Calculated properties

Task: estimate the LDA on r²SCAN+rVV10 geometries result for a free-standing α-Al₂O₃(011̄2) slab (corundum, R3̄c) with 8 cation layers (indexing cell 4.8 Å × 4.8 Å × 13.0 Å, H₂O uptake of 1 per 24 Å² per side) (remark: not checked against measurements).
Answer: energy above the bulk α polymorph (corundum, R3̄c) plus free H₂O at 0 K 140.5 meV per cation